First-principles data

interstitial F in amorphous In-Zn oxide (In:Zn = 1:2) / HISS (remark: a learned potential made the glass; not checked against measurements; a lower hop is often missed; one hop doesn't show how mobile it is) / σ(Em,min) over sites, F single hop, q = -1: 0.43 eV
non-crystalline In–Ga–Zn oxide with [In]:[Ga]:[Zn] = 10:1:1, O atom (bonded to 4 In; 3.95 Å from the defect) at interstitial H (charge -1; as H on metal; nearest metals In at 1.9 Å, In at 2.2 Å, Ga at 2.9 Å, Zn at 2.9 Å and In at 3.1 Å) / HSE06 on r²SCAN geometries (remark: such values missed their lab check; a learned potential made the glass; usually not the lowest form at this charge; the sign means little, as η is near 1) / ¹⁷O quadrupolar coupling constant C_Q: -1.06 MHz
amorphous ternary oxide containing gallium and zinc in a mole ratio of 1 to 5, Zn atom (neighbours O at 1.91, 1.95 and 2.02 Å; H at 1.78 Å; nearest metal Zn at 2.95 Å; 1.78 Å from the defect) at an O vacancy holding two H (charge 0; as two H on metals; the missing O was bonded to 4 Zn; nearest metals Zn at 1.6 Å, Zn at 2.1 Å, Zn at 2.1 Å, Zn at 2.7 Å and Zn at 3.5 Å) / r2SCAN (remark: not checked against measurements; a learned potential made the glass; includes a lasting rearrangement of the glass; with the core hole its sign may differ) / initial-state chemical shift of the Zn 1s binding energy from its mean in the defect-free film: 0.53 eV / Zn 1s BE shift (initial state only, same atom, defective minus pristine): 0.83 eV
cubic aluminum arsenide, H at an interstitial site (H(i)), μ_tot(q = 0) = 1 μB, μ_tot(q = -1) = 0 μB / r2SCAN (remark: one charge is never the lowest (negative U); this method missed its lab check) / (0/-) thermodynamic transition level above the valence band edge: 0.30 eV / (0/-) thermodynamic transition level below the conduction band edge: 1.51 eV
clean platinum (111) surface, ordered monolayer of the sulfonic acid C8H18O3S (R-SO3H → RSO3* + ½ H2, R = octyl), Γ = 4.28 molecules nm⁻², 2/cell / rev-vdW-DF2 (remark: this kind of calculation missed its lab check; such changes were mostly too negative; includes a rearrangement of the surface) / change in work function after coating (Δφ): -1.53 eV
tetragonal (P42/nmc) ZrO2 with N on 3.12% of the anion sites and Cl on 3.12% of the anion sites, stress-free, Zr32O60N2Cl2 cell / LDA (remark: the same calculation in r2SCAN+rVV10 missed its lab check; the tetragonal cell is distorted, and is tetragonal only on average) / energy referenced to the polar Pca21 structure: 22.2 meV per formula unit
aqueous [Ir(C2H3N3)(OH)(H2O)4]²⁺, octahedral, singlet, ligand bound by 1 ring N, protonated at ring N; ligand, in any protonation state: 1,2,4-triazole / ωB97M-V/SMD//B3LYP-D4 with no outer waters / Ir charge in Knizia's intrinsic atomic orbital scheme: 1.32 e / intrinsic atomic orbital charge on the 1,2,4-triazole ligand: 0.38 e / average IAO charge per water ligand: 0.21 e / IAO charge on the hydroxide ligand: -0.55 e / most positive H atomic charge (IAO): 0.451 e
amorphous ternary oxide containing indium and gallium in a mole ratio of 1 to 5, O atom (bonded to 1 In and 2 Ga; 2.80 Å from the defect) at an O vacancy holding one H (charge -1; as H on metal; the missing O was bonded to 1 In and 2 Ga; nearest metals Ga at 1.7 Å, In at 1.8 Å, Ga at 2.2 Å, Ga at 3.2 Å and Ga at 3.3 Å) / HSE06 on r²SCAN geometries (remark: such values missed their lab check; a learned potential made the glass; metals trap two of the electrons, and in HSE06 such forms are almost never as stable as charge +1) / ¹⁷O quadrupolar coupling constant C_Q: 5.28 MHz
amorphous In-Zn oxide (In:Zn = 1:5), Zn atom (bonded to 3 O and 1 H; to 4 O without the defect; 1.73 Å from the defect) at an O vacancy holding one H (charge +1; as H on metal; the missing O was bonded to 1 In and 3 Zn; nearest metals Zn at 2.1 Å, Zn at 2.2 Å, Zn at 2.4 Å, In at 2.4 Å and Zn at 3.1 Å) / r2SCAN (remark: such values missed their lab check; a learned potential made the glass) / ⁶⁷Zn quadrupole coupling constant (C_Q): 14.1 MHz / asymmetry ηQ of the quadrupole coupling tensor: 0.44
non-crystalline In–Ga–Zn oxide with [In]:[Ga]:[Zn] = 3:2:1, Zn atom (bonded to 4 O; to 5 O without the defect; 2.21 Å from the defect) at an O vacancy (charge 0; the missing O was bonded to 1 In, 1 Ga and 2 Zn; nearest metals In at 1.7 Å, Zn at 1.9 Å, Zn at 2.2 Å, Ga at 2.6 Å and In at 3.6 Å) / HSE06 on r²SCAN geometries (remark: such values missed their lab check; a learned potential made the glass; includes a lasting rearrangement of the glass) / ⁶⁷Zn quadrupole coupling constant (C_Q): 13.2 MHz
2H-WS2 [P63/mmc], vacancy of W next to interstitial H, 2H polytype, at the measured lattice, charge -2, Cs symmetry, local vibrational mode: the 3rd highest of 3, a bend or wag of H across its bond to S / PBEsol / harmonic vibrational frequency: 640 1/cm
gaseous LaBr, name: lanthanum monobromide / G0W0@ωB97X-D3(BJ)//ωB97X-D3(BJ) (remark: not checked against measurements; a ground state's spin is unsure; spin-contaminated) / binding energy of occupied level 1 counted down from the HOMO, degenerate levels counted once: 5.8 eV / binding energy of occupied level 2 counted down from the HOMO, degenerate levels counted once: 10.4 eV / binding energy of occupied level 3 counted down from the HOMO, degenerate levels counted once: 10.8 eV / binding energy of occupied level 4 counted down from the HOMO, degenerate levels counted once: 22.5 eV / binding energy of occupied level 5 counted down from the HOMO, degenerate levels counted once: 26.4 eV / binding energy of occupied level 6 counted down from the HOMO, degenerate levels counted once: 26.8 eV
a shorted capacitor of tetragonal (P4mm) PbTiO3 (001) between RuO2-ended SrRuO3(001) electrodes, 17 cation planes thick, ending in PbO, cubic perovskite SrRuO3 strained to fit the film, abrupt single-domain model, with Ca in place of all the outermost cations at its top interface, polarized away from the top interface / r²SCAN+rVV10 (remark: not checked against measurements) / out-of-plane lattice strain in the center of the film relative to bulk under the same in-plane strain: -3.0 % / mean out-of-plane polar cation–anion off-centring in the bulk material: 0.41 Å
non-crystalline In–Ga–Zn oxide with [In]:[Ga]:[Zn] = 2:3:1, O atom (bonded to 1 In and 2 Ga; to 1 In and 3 Ga without the defect; 3.17 Å from the defect) at an O vacancy holding one H (charge -1; as H on metal; the missing O was bonded to 1 In, 1 Ga and 1 Zn; nearest metals In at 1.8 Å, Zn at 2.1 Å, Ga at 2.3 Å, In at 3.2 Å and In at 3.3 Å) / LAK on r²SCAN geometries (remark: such values missed their lab check; a learned potential made the glass; it may ionize in a larger cell; metals trap two of the electrons, and in HSE06 such forms are almost never as stable as charge +1; includes a lasting rearrangement of the glass) / ¹⁷O quadrupolar coupling constant C_Q: 4.88 MHz
bixbyite indium(III) oxide [Ia-3, no. 206], Mo–O defect pair (Mo(In)–O(i)), charge 0, spin 1/2, on the In site with 6 O at a mean 2.19 Å, about C1 symmetry, nucleus: In with 6 O at 2.12 to 2.22 Å, 3.32 Å from the atom with the most spin / DD-PBE0 on HSE06 geometries (remark: the isotropic part lacks core polarization) / Fermi contact hyperfine parameter a of ¹¹⁵In: 119 MHz / anisotropic ¹¹⁵In hyperfine interaction constant b (A∥ = a + 2b): 1.76 MHz
amorphous phase of InGaZnO4 (270 K/ps quench), O atom (neighbours Zn at 1.93 Å (which has 4 O), Zn at 2.09 Å (4 O), In at 2.18 Å (4 O), In at 2.23 Å (6 O); 3.15 Å from the defect) at an O vacancy (charge 0; the missing O was bonded to 2 In and 1 Ga; nearest metals In at 1.7 Å, In at 1.8 Å, Ga at 2.4 Å, Ga at 3.5 Å and In at 3.7 Å), broadened by 1 eV, energy scale aligned to the experimental peak of ZnO / r²SCAN with half a core hole (remark: such values missed their lab check; a learned potential made the glass; includes a lasting rearrangement of the glass) / O K-edge onset energy (σ = 0.25 Mb): 530.99 eV / O K-edge XAS centroid (528–548 eV): 538.40 eV / oxygen K-edge absorption peak energy (1st of 5 peaks): 533.8 eV / photon energy of O K-edge absorption peak 2 of 5: 535.3 eV / energy of the 3rd of 5 peaks in the O K-edge XAS spectrum: 537.7 eV / O K-edge NEXAFS peak position (4th of 5): 541.7 eV